- slab model of the monoclinic ZrO2 (111) surface (P21/c, free-standing, 5 cation layers), at -3% biaxial strain, bare: r²SCAN+rVV10 (remark: not checked against measurements) surface stress component parallel to the 7.11 Å lattice vector (positive = tensile) 7.87 N/m, surface stress τ transverse to the 7.11 Å unit-cell edge (τ > 0 tensile) 3.68 N/m